DFT results

## gaseous InMe(OtBu), name: (tert-butoxo)(methyl)indium
B2GP-PLYP-D3(BJ)//ωB97X-D3(BJ) results
remark: not checked against measurements
vertical ionization potential: 7.18 eV
adiabatic ionisation potential (AIP): 6.27 eV
EA_vert: 1.32 eV
EA_adiab: 1.73 eV
vertical detachment energy (VDE) of the anion: 1.93 eV

## β-Si3N4(0001) with 6.0 F and 6.0 NH per nm², reaction Si* + F* + H2(g) → SiH* + HF(g) at a top Si atom (originally bonded to 3 N and 1 F), 1.50 nm² cell
HSE06-D3(BJ)//r2SCAN+rVV10 results
remark: not checked against measurements
reaction energy of the ligand's uptake: 1.37 eV

## bare W(100), one impact of a neutral 15 eV He atom, incident along the normal, on a line that passes 0.19 Å from W 1.5 Å below the top and 0.21 Å from W 4.7 Å below the top, slab at 0 K, at the moment of the greatest force on the projectile
r2SCAN molecular dynamics results
remark: one trajectory, not a mean
net force on the projectile: 51.4 eV/Å
distance between the projectile and the nearest W atom: 1.14 Å
projectile depth coordinate measured from the host's highest atom (positive into the solid): 0.40 Å
projectile kinetic energy: 0.93 eV

## Lu- and Ta-codoped o-Hf₀.₅Zr₀.₅O₂ (Pca2₁), Lu at 3.12% and Ta at 3.12% of the cation sublattice, zero external stress, single Hf₁₅Zr₁₅LuTaO₆₄ SQS cell, concerted ferroelectric switching via tetragonal geometry
GGA-PBEsol results
remark: not checked against measurements
ΔEsw (switching barrier): 56.9 meV per formula unit
ΔE between final and initial polarization states, E_final − E_initial, with dopants kept on their original sites: -0.6 meV per formula unit
switched charge density along c divided by two (Ps): 54.3 μC/cm2

## a free-standing (011) film of 6 cation layers cut from monoclinic (P21/c) HfO2, bare
r2SCAN+rVV10 results
remark: not checked against measurements
surface stress along the 5.09 Å cell edge (tensile positive): -1.84 N/m
in-plane surface stress normal to the 5.09 Å lattice vector (positive = tensile): 1.93 N/m
shear surface stress abs(f12) (axis 1 along the 5.09 Å lattice vector): 0.29 N/m

## AlBr₃(ads) → AlBr₂(ads) + Br(ads) on Al-terminated Al₃Ti(110)
optB88-vdW//rev-vdW-DF2 results
remark: the same calculation in rev-vdW-DF2 missed its lab check
activation energy from the adsorbed reactant: 0.11 eV
ETS relative to the gas-phase reactant: -2.07 eV

## sapphire (aluminum oxide), point defect Fe_{Al}, charge +2, spin 3/2, about C3 symmetry, nucleus: Al with 6 O at 1.85 to 1.95 Å, 3.3 Å from the atom with the most spin, mean of 3 alike
r2SCAN on HSE06 geometries results
remark: the isotropic part lacks core polarization
²⁷Al Fermi contact coupling A_iso: -0.07 MHz
axial part b of the aluminum-27 hyperfine interaction (A∥ = A_iso + 2b): 0.72 MHz

## Gd-doped monoclinic Hf₀.₅Zr₀.₅O₂ (P21/c) with Gd on 6.25% of cation sites and charge-compensating vacancies on 1.56% of O sites, epitaxially strained to the (001) plane of the polar phase at -3% biaxial strain, in its own lowest-energy orientation, single Hf₁₅Zr₁₅Gd₂O₆₃ SQS
DFT-LDA results
remark: not checked against measurements
average clamped static dielectric constant: 17.3
static εzz at fixed strain, z along the film normal, the long axis along z and the twofold axis normal to z: 15.1
average high-frequency dielectric constant ε∞: 5.12
smallest principal static relative permittivity, strain-clamped: 15.0
intermediate principal static κ at fixed strain: 17.9
maximum principal value of the clamped static dielectric tensor (constant strain): 19.1

## HfF₄(100) plus one HfF₄ unit, reaction HfCl3* + F* + HCl(g) → HfCl4* + HF(g) at the added Hf atom (originally bonded to 6 F), simulation cell with a 1.52 nm² cross-section parallel to the surface
ωB97M-V//r2SCAN+rVV10 results
remark: not checked against measurements; a state may be metastable
reaction energy of the ligand's uptake: 0.36 eV

## Si-rich a-SiN:H with 13 at.% H (Si₅₂N₅₆H₁₆ model), reaction Si-N + H2O → Si-OH + H-N of one molecule with one Si-N bond, lowest obtained in a survey of bonds of the same type
r2SCAN+rVV10 results
remark: this method missed its lab check on reaction energies; the glass is a bond-switching model; includes a lasting rearrangement of the glass
energy change on reaction, starting from the free gas and the gas-free glass (negative when favoured): -1.29 eV

## isolated neutral K–Bi atom pair, lowest state found, impact parameter b = 0, vs. Ecm
scalar-relativistic Hartree-Fock results
remark: not checked against measurements; lacks spin-orbit coupling, which matters here
internuclear separation at closest approach for E = 1 eV: 2.696 Å
internuclear separation at closest approach for E = 3 eV: 2.353 Å
internuclear separation at closest approach for E = 10 eV: 1.906 Å
internuclear separation at closest approach for E = 30 eV: 1.549 Å
internuclear separation at closest approach for E = 100 eV: 1.198 Å

## monoclinic CuAl (C2/m), point defect Ti_{Cu}, 4i Wyckoff site of Cu, closest atom Al at a distance of 2.49 Å, unit cell with β = 125°
r²SCAN results
remark: not checked against measurements
relative formation energy of Ti (most stable site = 0) under extreme Cu-rich conditions, at which a native defect forms at no energy cost: 0.47 eV
relative formation energy of Ti (most stable site = 0) under extreme Al-rich conditions, at which a native defect forms at no energy cost: 0.00 eV
relative formation energy of Ti (most stable site = 0) at chemical potentials midway between the two limits: 0.02 eV

## amorphous SiBCN with 8% H (modelled as Si28B24N54C8H10), reaction B-N + HF → B-F + H-N of one molecule with one B-N bond, at one 1.51 Å bond picked as typical, with the attacked B bonded to 2 N and 1 C, and the leaving N to 1 B and 2 Si at angles of 124° and 140° to the bond, before the molecule comes
r2SCAN+rVV10 results
remark: the glass is a bond-switching model
Bader charge on B at the site of attack: 2.16 e
Bader charge on the leaving N atom: -2.26 e

## isolated neutral Cl–Sb atom pair, different orbitals for different spins, lowest state found
scalar-relativistic r2SCAN results
twice the total spin projection (2S_z) at 1.2 Å: 2
twice the total spin projection (2S_z) at 1.3 Å: 2
twice the total spin projection (2S_z) at 1.4 Å: 2
twice the total spin projection (2S_z) at 1.5 Å: 2
twice the total spin projection (2S_z) at 1.6 Å: 2
twice the total spin projection (2S_z) at 1.8 Å: 2

## zinc-blende AlAs (F-43m), Mg on Al's site, charge -1, no free-carrier scattering, 1e20 defects/cm³
PBEsol (partly with r2SCAN force constants) + T-matrix and Boltzmann transport results
remark: the same calculation in r2SCAN missed its lab check on dopants that give free carriers; the defect's scattering is probably a little low
avg. phonon-defect relaxation rate 1/τ_def (f = 0.5 THz): 0.013 ns⁻¹
avg. phonon-defect relaxation rate 1/τ_def (f = 1 THz): 0.25 ns⁻¹
avg. phonon-defect relaxation rate 1/τ_def (f = 1.5 THz): 2.3 ns⁻¹
avg. phonon-defect relaxation rate 1/τ_def (f = 2 THz): 43 ns⁻¹
avg. phonon-defect relaxation rate 1/τ_def (f = 3 THz): 40 ns⁻¹
avg. phonon-defect relaxation rate 1/τ_def (f = 4 THz): 31 ns⁻¹

## orthorhombic Ru₂Si (Pnma), point defect Siᵢ, near-⟨001⟩ Si-Ru split interstitial on the Ru site
RPBE + dilute-defect thermodynamics results
remark: not checked against measurements
effective formation energy at 300 °C in the stoichiometric crystal: 2.81 eV
Arrhenius formation energy at 300 °C in Ru-rich material (0.2 at.% excess Ru): 3.48 eV
Arrhenius formation energy at 300 °C in Si-rich material (0.2 at.% excess Si): 2.14 eV